{"formula": "Mg5Ga4Sn", "sg": "P4/mmm, tetragonal", "xc": "DFT-r2SCAN", "average net Bader charge per Mg atom [e]": 1.51, "average net Bader charge per Ga atom [e]": -1.58, "average net Bader charge per Sn atom [e]": -1.22}
{"formula": "BaMoTeO5F2", "sg": "P21/c, monoclinic", "xc": "DFT-r2SCAN", "average net Bader charge per Ba atom [e]": 1.74, "average net Bader charge per Mo atom [e]": 2.85, "average net Bader charge per Te atom [e]": 2.49, "average net Bader charge per O atom [e]": -1.10, "average net Bader charge per F atom [e]": -0.80}